Calculated properties

amorphous In-Zn oxide (In:Zn = 2:1), In atom (bonded to 5 O; 3.55 Å from the defect) at an O vacancy holding one H (charge -1; as H on metal; the missing O was bonded to 3 In; nearest metals In at 1.8 Å, In at 2.1 Å, In at 2.7 Å, In at 3.5 Å and In at 3.6 Å) / r²SCAN (remark: such values missed their lab check, which had only other elements; a learned potential made the glass; it may ionize in a larger cell; metals trap two of the electrons, and in HSE06 such forms are almost never as stable as charge +1) / quadrupole coupling C_Q of ¹¹⁵In -163 MHz / field-gradient asymmetry η 0.35
ordered Hf0.5Zr0.5O2 in Pc, Y-for-Hf substitution (Y_Hf), polar orthorhombic phase, Hf and Zr in alternate (001) planes, charge +1, spin 1, about C1 symmetry, nucleus: Y with 7 O at 2.15 to 2.40 Å, part of the defect, 4.63 Å from the atom with the most spin / r²SCAN on HSE06 geometries (remark: a lower, rearranged state exists; the defect's images may have set the spin's place; the isotropic part lacks core polarization) / isotropic ⁸⁹Y hyperfine coupling a -1.09 MHz / axial ⁸⁹Y hyperfine coupling b (A∥ = a + 2b) -0.57 MHz
monoclinic zirconium(IV) oxide in P2_1/c, Cl-for-O substitution adjacent to a Ca-for-Zr substitution (Cl_O–Ca_Zr), charge 0, spin 1/2, on the O site with 3 Zr at a mean 2.09 Å, about C1 symmetry, nucleus: Cl with 3 O at 2.43 to 2.68 Å, 3 Zr at 2.48 to 2.87 Å and 1 Ca at 2.59 Å, part of the defect, 2.43 Å from the atom with the most spin / HSE06 (remark: this charge is never the stable one; the isotropic part lacks core polarization; in a test radical the isotropic part was over 25% off the all-electron value) / isotropic ³⁵Cl hyperfine coupling a 56.7 MHz / axial ³⁵Cl hyperfine coupling b (A∥ = a + 2b) 26.8 MHz
reaction RhCl(CO)2* → Rh(CO)2* + Cl* on Si-terminated MnP-type RhSi(011) (axes b < a < c) precovered with 3.8 N(CH3)2 per nm², simulation cell of 1.58 nm² in the surface plane / rev-vdW-DF2 (remark: the saddle has no imaginary mode on a rigid slab) / Rh-Cl distance in the transition state (breaking bond) 2.81 Å / net Bader charge on the adsorbate in the transition state -1.13 e / zero-point correction to the forward barrier -0.01 eV
Ti5Si3 (pentatitanium trisilicide) in P6_3/mcm, added Ge atom, in a Si site, the original Si pushed off it / r²SCAN / magnetic moment of Ge 0 μB / relaxation volume 14.6 Å³ / shortest Ge-Ti distance 2.61 Å / shortest Ge-Si distance 3.01 Å
MgAl2O4 in the amorphous state, one triplet O2 molecule / transition-state theory on rev-vdW-DF2 on r²SCAN+rVV10 geometries (remark: not checked against measurements; a learned potential made the glass; the search can miss sites where the gas takes an electron or reacts; for the intact gas, which may also react with the glass; uncertain by an order of magnitude or more; a real film may be far more permeable; in some cells the gas is partly an ion, which semilocal DFT favours, or some of the gas's spin passes to the glass, or one of the path's saddles is unconfirmed, so the barrier may be too low, or a lower path may be missing, or what the saddle joins is unconfirmed, or another electronic state may be lower, or the top is approximate, as no saddle converged, or the gas reacts beyond the saddle, or the barrier is only a lower bound for its path) / log10 of the permeability in mol/(m s Pa) (dilute gas, 25 °C, median over 5 cells) -71.6 / log10 of the permeability in mol/(m s Pa) (dilute gas, 200 °C, median over 5 cells) -50.9 / log10 of the permeability in mol/(m s Pa) (dilute gas, 400 °C, median over 5 cells) -40.4
gaseous NHtBu, name: tert-butylaminyl radical / G0W0@ωB97X-D3(BJ)//ωB97X-D3(BJ) (remark: not checked against measurements) / binding energy of occupied level 1 (counted from the highest, with levels of like energy grouped) 10.2 eV / binding energy of occupied level 2 (counted from the highest, with levels of like energy grouped) 10.8 eV / binding energy of occupied level 3 (counted from the highest, with levels of like energy grouped) 12.3 eV / binding energy of occupied level 4 (counted from the highest, with levels of like energy grouped) 12.7 eV / binding energy of occupied level 5 (counted from the highest, with levels of like energy grouped) 13.2 eV / binding energy of occupied level 6 (counted from the highest, with levels of like energy grouped) 13.4 eV
gas-phase dissociation W(C2Me2)(CO)5 → W(CO)5 + MeC≡CMe, C2Me2: 2-butyne / r²SCAN-D4//ωB97X-D3(BJ) (remark: not checked against measurements) / bond dissociation energy at 0 K 1.36 eV